Calculated properties

According to r2SCAN ΔSCF on r2SCAN+rVV10 geometries, a Cl atom (bonded to Mo) of intact adsorbed MoOCl4 on bare TiN(100) (coverage 0.86 per nm²) (remark: its lab check passed, but had no case like this; partly dissociated, with a bond stretched by over 18%; may be in another magnetic state; a charge-transfer final state, so the main line may lie higher; may include a change of magnetic state) has a BE(Cl 2p3/2) relative to the Fermi edge with single-line experimental calibration of 196.83 eV.

According to r2SCAN ΔSCF on r2SCAN+rVV10 geometries, an N atom (in C8H20N2OTa; bonded to C and Ta) of the adsorbed product of the step O-Ta(NtBu)(NEt2)2* + H2O → O-Ta(NtBu)(NEt2)(OH)* + HNEt2 (earlier: Ta(NtBu)(NEt2)3 binds at O-H and loses NEt2 as HNEt2) on amorphous InGaZnO4 with 6.9 OH groups/nm² (adsorption density 0.86 nm⁻²) (remark: its lab check passed, but had no case like this; one small patch, and a learned potential made the glass; the surface is metastable, as it has a lower form; the product may have lower forms) has a N 1s BE (vs. E_vac of the adsorbate-free surface, one-point calibration to experiment) of 400.83 eV.

According to HSE06, vacant O site near the boundary between non-crystalline Hf0.5Zr0.5O2 and non-crystalline SiO2 (0.3 Å from interface 1 on the amorphous Hf0.5Zr0.5O2 side) (remark: one site in one model; a metastable level; this method missed its lab check) has a (+1/0) charge transition level above the VBM of amorphous Hf0.5Zr0.5O2 of 2.43 eV.

At the HSE06 level, Ge on Al's site next to Hf on Al's site in α-Al2O3 in R-3c (charge +1, spin 1/2, about C3 symmetry, nucleus: O with 4 Al at 1.86 to 1.98 Å, 4.91 Å from the atom with the most spin, mean of 3 alike) (remark: this charge is never the stable one) shows a ¹⁷O principal hyperfine coupling constant (smallest in magnitude) of -2.79 MHz, an intermediate-magnitude principal value of the ¹⁷O hyperfine tensor of -2.80 MHz, a ¹⁷O HFC principal value Aii (greatest in magnitude) of -5.31 MHz and an A_iso^core(¹⁷O) of 0.55 MHz.

According to r2SCAN+rVV10, an O atom (in C6H19N3OTa; bonded to H and Ta, and to 2 La of the surface; donating an H bond to O) of the adsorbed product of the step O-Ta(NMe2)4* + H2O → O-Ta(NMe2)3(OH)* + HNMe2 (earlier: Ta(NMe2)5 binds at O-H and loses NMe2 as HNMe2) on hydroxylated (0001) slab of hexagonal La2O3 (OH coverage: 10.0 nm⁻²) (adsorption density 0.83 nm⁻²) (remark: one of several forms of this termination; the surface is metastable, as it has a lower form; the product may have lower forms) has an interatomic distance between bonded O and H atoms of 0.97 Å, an interatomic distance between bonded O and Ta atoms of 2.09 Å, a distance from O to the nearest surface La atom of 2.68 Å, a longest adsorbate–surface O–La bond of 2.71 Å, a H···O distance of the donated hydrogen bond of 1.99 Å and a height h above the top non-H atom of the adsorbate-free slab of 0.3 Å.

According to ωB97M-V/SMD//B3LYP-D4, the aqueous cleavage of the Si-N bond of Si(OSiH3)(NH2)2-NHSiH3 (a cluster model of silicon oxynitride) by OH⁻ with N(CH3)4⁺ (3 further explicit waters, etchant at 1 mol/L, its parts already together, associative path) (remark: this method missed its lab check) has a Gibbs energy change ΔG for forming the prereaction complex from the separated reactants at 25 °C of 27.1 kJ/mol, a Gibbs free energy change at 25 °C from the separated reactants to transition state 1 (Si-O bond-forming step) of 48.0 kJ/mol, a relative Gibbs energy of intermediate 1 (adduct, 25 °C, separated reactants = 0) of 7.6 kJ/mol, a free energy of the hydrogen-transfer transition state TS2 with respect to the isolated reactants at 25 °C of 48.0 kJ/mol, a G(INT2, adduct) − G(separated reactants) at 25 °C of 44.6 kJ/mol and a G(TS3, Si-N breaking) − ΣG(isolated reactants) at 25 °C of 49.3 kJ/mol.

At the HSE06 on r2SCAN geometries level, an In atom (bonded to 5 O at 2.03 to 2.29 Å) in amorphous In-Ga-Zn oxide (In:Ga:Zn = 3:2:1) (defect-free, quenched sample 6) (remark: such values missed their lab check, which had only other elements; a learned potential made the glass) shows a ¹¹⁵In C_Q of 187 MHz.

At the r2SCAN level, the F-43m GaSb host with oxygen incorporated at 3.12% of the antimony lattice positions (5.5×10²⁰ cm⁻³) (uncharged dopants in a regular array, lattice held at its r2SCAN+rVV10 size and shape before doping, 3m symmetry at the dopant) (remark: another form is close in energy, and other methods may prefer it) shows an average linear lattice strain if the cell were allowed to relax of -0.440 % and a doping-induced linear strain coefficient β (ε = βN) of -8.00 Å3.

According to PBEsol ΔSCF on r2SCAN+rVV10 geometries, a Br atom (bonded to Hf of the surface; accepting an H bond from O) of reacted SiBr4 (split into Br3Si (on Hf and O) and Br (on Hf)) on hydroxylated monoclinic HfO2(-111) surface (2.3 terminal OH/nm², 2.3 bridging OH/nm²) (adsorption density 0.76 nm⁻²) (remark: not checked against measurements; other products may be lower) has a Br 3d5/2 binding energy minus that of Br bonded to Si in gaseous SiBr4 of -3.45 eV.

According to HSE06 ΔSCF on r2SCAN+rVV10 geometries, a Cl atom (bonded to 2 Zn of the surface) of reacted Cl2 (split into Cl (on Zn) and Cl (on O and Zn)) on hydroxylated wurtzite ZnO(0001), with 5.6 bridging OH per nm² (coverage 0.92 per nm²) (remark: its lab check passed, but had no case like this; the slab has an unscreened polarization field; the slab's own field lowers the top's lines by roughly 0.2 eV against the substrate's; other products may be lower) has a Cl 2p3/2 BE (vs. E_vac of the adsorbate-free surface, one-point calibration to experiment) of 201.39 eV.

According to r2SCAN, an O atom (bonded to 2 In and 2 Zn; 3.89 Å from the defect) at an O vacancy holding one H (charge +1; as H on metal; the missing O was bonded to 1 In and 3 Zn; nearest metals Zn at 1.7 Å, In at 1.9 Å, Zn at 2.2 Å, Zn at 2.7 Å and In at 3.3 Å) in amorphous In-Zn mixed oxide with a molar In-to-Zn ratio of 1:2 (remark: such values missed their lab check; a learned potential made the glass) has an oxygen-17 quadrupolar coupling C_Q of -3.28 MHz and an EFG asymmetry parameter η of 0.40.

At the rev-vdW-DF2 level, an ordered monolayer of the alkyne C10H18 (R-C≡CH → RCC* + ½ H2, R = octyl) on bare RuAl(110) (5.32 molecules per nm², 2 per cell) (remark: r2SCAN+rVV10's magnetism here may be an artefact) shows a tail gauche bond count of 0 per cell, an average number of bonds formed with the substrate of 5 per molecule, a mean C_ads–Ru_surf bond length of 2.10 Å and a mean C_ads–Al_surf bond length of 2.20 Å.

At the ωB97M-V/SMD//B3LYP-D4 level, the intermediate in the aqueous cleavage of the B-O bond of B(OH)F-OSi(OH)3 (a cluster model of borosilicate glass) by OH⁻ with N(CH3)4⁺ (3 further explicit waters, etchant at 1 mol/L, its parts already together, associative path; at this point: adduct) shows a Wiberg bond index (WBI) for the B-O bond to the departing group of 0.78, an IAO partial charge of the central B of 0.93 e and an IAO charge q(O) of the leaving atom of -0.91 e.

At the HSE06 on r2SCAN geometries level, a Zn atom (bonded to 4 O; 2.02 Å from the defect) at an O vacancy (charge +2; the missing O was bonded to 1 In and 2 Zn; nearest metals Zn at 2.0 Å, Zn at 2.4 Å, In at 2.7 Å, Ga at 3.1 Å and Ga at 3.5 Å) in amorphous In-Ga-Zn oxide (In:Ga:Zn = 1:1:2) (remark: such values missed their lab check; a learned potential made the glass) shows a ⁶⁷Zn C_Q of 22.3 MHz.

According to PW6B95-D3(BJ)//ωB97X-D3(BJ), the reactant complex of the gas-phase abstraction MoHCp(CO)3 + Cl → MoCp(CO)3 + HCl (multiplicity: doublet) (remark: not checked against measurements) has a relative enthalpy at 298 K (vs. separated reactants) of -105.9 kJ/mol.

At the RPBE on r2SCAN geometries level, vacancy-mediated chromium diffusion in molybdenum disilicide in I4/mmm (substitutional on the Mo site, paired with a Mo vacancy, chemical potentials limited by the elemental phases or spontaneous vacancy formation, competing compounds neglected) (remark: the same calculation in r2SCAN missed its lab check; may not be converged with the cell's size; an upper bound; diffusion in real samples may be far faster) shows a diffusion activation energy at the equilibrium vacancy concentration under Mo-rich conditions of 9.40 eV and a diffusion activation energy at the equilibrium vacancy concentration under Si-rich conditions of 8.02 eV.